Experiment gives InN (F-43m) a density of 6.97 g/cm³ (cubic, X-ray) and a = 4.98 Å (cubic, 300 K). According to DFT (PBE), InN in F-43m has a theoretical density of 6.629 g/cm3, a mean distance to the closest neighbouring atom of 2.188 Å, a lattice constant a of 5.054 Å and a shortest interatomic distance involving In of 2.188 Å.
According to DFT (PBEsol), CdCu<sub>3</sub>S<sub>4</sub> in Amm2 has a theoretical density of 4.646 g/cm3, a mean distance to the closest neighbouring atom of 2.268 Å, a lattice constant a of 3.833 Å, a lattice constant b of 8.240 Å, a unit cell dimension c of 9.763 Å and a ⟨d<sub>NN</sub>⟩ (Cu site, 4-fold coordination) of 2.253 Å.
At the PBE+D3(BJ) level, SnGeGaSb<sub>3</sub>S<sub>8</sub> in Pm shows a theoretical density of 4.417 g/cm3, a mean distance to the closest neighbouring atom of 2.457 Å, a lattice constant a of 6.229 Å, a lattice constant b of 3.515 Å, a unit cell dimension c of 15.22 Å and an interaxial angle β in the conventional cell of 95.24 deg.
As measured, Zn2SnO4 (Fd-3m) has a density of 6.393 g/cm³ (spinel, X-ray density) and a = 8.665 Å (spinel). According to DFT (PBE), normal spinel Zn2SnO4 in Fd-3m has a theoretical density of 6.203 g/cm3, a mean distance to the closest neighbouring atom of 2.038 Å, a lattice constant a of 8.756 Å and a ⟨d<sub>NN</sub>⟩ (Zn site, 6-fold coordination) of 2.130 Å.
At the DFT (PBE) level, Ba<sub>3</sub>Zr<sub>2</sub>HfO<sub>9</sub> in P-3m1 shows a theoretical density of 6.771 g/cm3, a mean distance to the closest neighbouring atom of 2.279 Å, a lattice constant a of 5.963 Å, a unit cell dimension c of 7.303 Å and a ⟨d<sub>NN</sub>⟩ (Hf site, 6-fold coordination) of 2.096 Å.
According to DFT (PBEsol), Sr<sub>2</sub>ZrTiO<sub>6</sub> in P4/mmm (ordered P4/mmm structure with 33% unlike-atom pairs) has a theoretical density of 5.245 g/cm3 and a mean distance to the closest neighbouring atom of 2.131 Å.
At the DFT (PBEsol) level, VMoN<sub>2</sub> in P-6m2 shows a theoretical density of 7.954 g/cm3, a mean distance to the closest neighbouring atom of 2.088 Å, a lattice constant a of 2.780 Å, a unit cell dimension c of 10.91 Å and a ⟨d<sub>NN</sub>⟩ (V site, 6-fold coordination) of 2.059 Å.
At the r2SCAN meta-GGA level, WHfSi<sub>2</sub>O<sub>8</sub> in Imm2 shows a theoretical density of 7.743 g/cm3, a mean distance to the closest neighbouring atom of 1.797 Å, a lattice constant a of 6.223 Å, a lattice constant b of 6.243 Å, a unit cell dimension c of 6.033 Å and a ⟨d<sub>NN</sub>⟩ (W site, 6-fold coordination) of 2.016 Å.
Measurements on TiC (Fm-3m) find a density of 4.93 g/cm³ (cubic, 293 K) and a = 4.32 Å. At the DFT (PBE) level, B1 TiC shows a theoretical density of 4.892 g/cm3, a mean distance to the closest neighbouring atom of 2.166 Å, a lattice constant a of 4.332 Å and a ⟨d<sub>NN</sub>⟩ (Ti site, 6-fold coordination) of 2.166 Å.
At the DFT (PBE) level, TaWS<sub>8</sub> in P422 shows a theoretical density of 5.490 g/cm3, a mean distance to the closest neighbouring atom of 2.305 Å, a lattice constant a of 5.552 Å, a unit cell dimension c of 6.096 Å and a ⟨d<sub>NN</sub>⟩ (S site, 5-fold coordination) of 2.613 Å.
At the r2SCAN meta-GGA level, Nb<sub>5</sub>MoC<sub>3</sub>As<sub>3</sub> in P3m1 shows a theoretical density of 8.031 g/cm3, a mean distance to the closest neighbouring atom of 2.334 Å, a lattice constant a of 3.203 Å, a unit cell dimension c of 19.12 Å and a ⟨d<sub>NN</sub>⟩ (As site, 6-fold coordination) of 2.685 Å.
Experimentally, LaHg2 (P6/mmm) has a = 4.95, c = 3.63 Å (C32). According to DFT (PBEsol), LaHg<sub>2</sub> in P6/mmm has a theoretical density of 11.84 g/cm3, a mean distance to the closest neighbouring atom of 3.063 Å, a lattice constant a of 5.030 Å, a unit cell dimension c of 3.458 Å and a ⟨d<sub>NN</sub>⟩ (La site, 14-fold coordination) of 3.391 Å.